{"compound": "Ag₂Pt₂AlGa", "space_group": "No. 6", "method": "revTPSS", "remark": "doubtful: it includes the strain energy of another functional's geometry", "formation energy [eV per atom]": -0.42}
{"compound": "V₆Cr₇", "space_group": "No. 166", "method": "DFT (r2SCAN)", "density of states within about 0.4 eV of the Fermi level [states/eV per atom]": 0.976}
{"compound": "C14 ZrV₂", "system": "Mo at the vanadium position (site 2 of 2), on 1 of 24 sublattice sites", "method": "PET-OMAD-S (machine-learned potential)", "substitution energy [eV]": -0.40}
{"compound": "Sn₄O₃Se₃Te₂", "space_group": "No. 6", "method": "DFT (r2SCAN)", "density of states within about 0.4 eV of the Fermi level [states/eV per atom]": 0.192}
{"compound": "(010)-oriented TiV₂C₂ surface", "space_group": "No. 71", "system": "4.0 Å slab", "method": "DFT (r2SCAN)", "surface energy [J/m²]": 2.45}
{"compound": "(311)-oriented CrRh₃ surface", "space_group": "No. 221", "system": "4.5 Å slab", "method": "PBEsol+DMFT", "calculated band gap [eV]": 0.00}
{"compound": "Ti₅S₄", "space_group": "No. 87", "system": "Cl at the S position, on 1 of 12 sublattice sites", "method": "DFT (r2SCAN)", "lattice constant a [Å]": 9.391, "lattice constant c [Å]": 3.352, "mean distance from the doped site to its 6 nearest neighbours [Å]": 2.561, "change in volume per atom [%]": -0.192}
{"compound": "ordered Zr₀.₅Ti₁.₅Mn", "space_group": "No. 123", "method": "HISS", "calculated band gap [eV]": 0.00}